Simulation summary

formula  symmetry  system  theory  work function Φ [eV]  lab value
CNi6Zn2  P4/mmm  (112) surface plane  r2SCAN  5.07  -
Cr2Mn7Si2B9  Cmcm  (010) surface  r2SCAN  4.12  -
Ge2Hf  P4/nmm  (001) surface plane  r2SCAN  4.33  -
H5N8O2Re3W2  Cm  (010) surface plane  r²SCAN+rVV10  4.51  -
ε1-Cu3Ge  Pmmn  (201) surface  r2SCAN  4.60  Cu3Ge (ε1 (orthorhombic), Pmmn): work function = 4.47 eV (film, epitaxial on c-plane sapphire, twinned, average over surface, KPFM)
MoWZr  Imma  (110) surface plane  r2SCAN  3.83  -
AlFeMn2  Imm2  (110) surface plane  r2SCAN  4.16  -
F6Nb5S6  C2/c  (001) surface plane  r²SCAN+rVV10  5.43  -
GaIn2Ni2  P-3m1  (01-11) surface plane, ISPIN = 1  PBEsol  4.29  -
C2TiV2  R-3m  (0001) surface plane  LDA  4.80  -
Sb8Te3  R-3m  (01-18) surface plane  r²SCAN+D4  4.24  -
PdAl2  Fm-3m  (110) surface  r2SCAN  4.56  -